Q: What does AM05 give for TaNbC₂ (#187) (+1.5% isotropic strain within the (101̄0) plane)?
A: The density of states at the Fermi level is 0.819 states/eV per atom and the mean Fermi velocity ⟨v_F⟩ is 3.659 10⁵ m/s.

Task: estimate the DFT-PBEsol result for rock-salt VO (#225) (at the lattice parameters of VN).
Answer: density of states at the Fermi level 1.071 states/eV per atom, mean Fermi velocity ⟨v_F⟩ 4.808 10⁵ m/s, elastic stiffness coefficient c11 634.2 GPa, elastic stiffness coefficient c12 171.4 GPa, elastic stiffness coefficient c44 -82.07 GPa and maximum site-projected spin moment 0.000 μ_B

Task: estimate the DFT-r2SCAN result for VMn (#221) (-3% isotropic strain within the (001) plane).
Answer: density of states at the Fermi level 0.260 states/eV per atom, mean Fermi velocity ⟨v_F⟩ 6.078 10⁵ m/s, ΔE vs. the undeformed cell 40.91 meV per atom and mean in-plane stress σ_∥ (positive = tensile) -19.18 GPa

Task: estimate the DFT-PBE result for Al₄C₂Ge (#160).
Answer: density of states at the Fermi level 0.246 states/eV per atom

Q: What does DFT-PBE give for MoP (#194) (remark: doubtful)?
A: The density of states at the Fermi level is 0.470 states/eV per atom.

Q: What does DFT (LDA) give for Ti2Se2STe (P3m1) (at 2 GPa)?
A: The density of states at the Fermi level is 0.573 states/eV per atom.

Q: What does DFT-r2SCAN give for rock-salt TaC?
A: The density of states at the Fermi level is 0.308 states/eV per atom and the mean Fermi velocity ⟨v_F⟩ is 10.25 10⁵ m/s.

Task: estimate the DFT-PBEsol result for CdGeN2 (P3m1) (+2% biaxial strain in the (10-10) plane).
Answer: density of states at the Fermi level 0.111 states/eV per atom, ΔE vs. the undeformed cell 7.778 meV per atom and mean in-plane stress σ_∥ (positive = tensile) 4.615 GPa

Q: What does DFT-r2SCAN give for CoPdSi2 (P21)?
A: The density of states at the Fermi level is 0.420 states/eV per atom.

Q: What does rev-vdW-DF2 give for CuBiH4 (Cmmm) (at 2 GPa)?
A: The density of states at the Fermi level is 0.202 states/eV per atom.

Task: estimate the DFT-r2SCAN result for AuSbS2 (C2/m) (at 1 GPa).
Answer: density of states at the Fermi level 0.207 states/eV per atom and mean Fermi velocity ⟨v_F⟩ 8.176 10⁵ m/s

Task: estimate the DFT (LDA) result for Pb₂TiVS₆ (#25) (ε_biax = +1.6% in the (001) plane, all other strains zero).
Answer: density of states at the Fermi level 0.322 states/eV per atom, spin polarization P close to the Fermi level 74.35 %, maximum site-projected spin moment 0.719 μ_B, ΔE vs. the undeformed cell 5.096 meV per atom and mean in-plane stress σ_∥ (positive = tensile) 2.360 GPa

Q: What does PBE+D3(BJ) give for PbSn₉ (#5)?
A: The density of states at the Fermi level is 0.455 states/eV per atom.

Task: estimate the DFT-r2SCAN result for Ag2O (P-3m1) (on the lattice of Ag2F).
Answer: density of states at the Fermi level 1.039 states/eV per atom and mean Fermi velocity ⟨v_F⟩ 2.082 10⁵ m/s

Q: What does AM05 give for rock-salt ScN (Fm-3m)?
A: The density of states at the Fermi level is 0.028 states/eV per atom, the VRH shear modulus G is 165.3 GPa, the polycrystalline Young's modulus (Hill) is 393.5 GPa, the elastic stiffness coefficient c11 is 424.3 GPa, the elastic stiffness coefficient c12 is 105.5 GPa and the elastic stiffness coefficient c44 is 169.3 GPa.

Task: estimate the DFT-PBEsol result for SrZrC₄ (#12).
Answer: density of states at the Fermi level 0.271 states/eV per atom

Task: estimate the DFT-PBE result for LuSe (#216).
Answer: density of states at the Fermi level 0.514 states/eV per atom and mean Fermi velocity ⟨v_F⟩ 6.012 10⁵ m/s

Q: What does DFT-PBEsol give for GaInN₂ (#123)?
A: The density of states at the Fermi level is 0.132 states/eV per atom, the VRH shear modulus G is 114.5 GPa, the polycrystalline Young's modulus (Hill) is 286.9 GPa, the elastic stiffness coefficient c11 is 367.0 GPa, the elastic stiffness coefficient c12 is 69.90 GPa and the elastic stiffness coefficient c13 is 140.1 GPa.

Q: What does DFT-PBEsol give for face-centered cubic Ta?
A: The density of states at the Fermi level is 1.165 states/eV per atom and the mean Fermi velocity ⟨v_F⟩ is 5.919 10⁵ m/s.

Q: What does DFT-r2SCAN give for a 2D slab of CuNi₂I₆ (remark: doubtful)?
A: The density of states at the Fermi level is 0.361 states/eV per atom and the spin polarization P close to the Fermi level is -26.38 %.

Q: What does r²SCAN+D3(BJ) give for Te (#221)?
A: The density of states at the Fermi level is 0.546 states/eV per atom and the mean Fermi velocity ⟨v_F⟩ is 16.12 10⁵ m/s.

Task: estimate the DFT-PBE result for YPb₂ (#191) (remark: doubtful).
Answer: density of states at the Fermi level 0.593 states/eV per atom

Task: estimate the vdW-DF-cx result for MnWCoNi (Fmmm) (-0.75% biaxial strain in the (001) plane).
Answer: density of states at the Fermi level 1.337 states/eV per atom

Q: What does r²SCAN+D3(BJ)-ATM give for rock-salt TiN?
A: The density of states at the Fermi level is 0.406 states/eV per atom and the mean Fermi velocity ⟨v_F⟩ is 7.403 10⁵ m/s.

Task: estimate the PW91 result for theta-TaN (P-6m2).
Answer: density of states at the Fermi level 0.032 states/eV per atom

Task: estimate the r²SCAN+D3(BJ) result for InBr3 (P-3m1) (at 12 GPa).
Answer: density of states at the Fermi level 0.077 states/eV per atom

Q: What does DFT-PBEsol give for A15 V3Ga (Pm-3n) (at 4 GPa)?
A: The density of states at the Fermi level is 2.057 states/eV per atom.

Task: estimate the r²SCAN+SOC result for TaP (#187) (at the lattice parameters of MoP).
Answer: density of states at the Fermi level 0.149 states/eV per atom

Q: What does WC give for TiNb (#221)?
A: The density of states at the Fermi level is 1.947 states/eV per atom and the relative energy vs. the Pmmn polymorph is -28.65 meV per atom.

Q: What does DFT-PBE give for ScCd₃Ag₄ (#229) (at the lattice parameters of Mg₃ScAg₄)?
A: The density of states at the Fermi level is 0.497 states/eV per atom.

Task: estimate the DFT-PBEsol result for PtRu2GaAl2 (Cmmm).
Answer: density of states at the Fermi level 0.224 states/eV per atom

Q: What does DFT-PBE give for Nb2S5 (Cmmm)?
A: The density of states at the Fermi level is 0.652 states/eV per atom.